Simulation summary

r2SCAN+D3(BJ) gives a sheet of Hf3PtSe8 [C2/m] (1 layer) an ionization energy of 5.7 eV.
r2SCAN+rVV10 gives a 2D form of TlAu3O6 [C2/m] (1 layer) a formation energy of -0.3 eV/atom.